Calculated properties

| Formula | Space group | System | Method | Mean density of states in a window of roughly ±0.2 eV centred on EF [states/eV per atom] |
|---|---|---|---|---|
| Hf₂S₃(112̄0) surface | R3̄ | 6.1 Å slab | r2SCAN | 0.510 |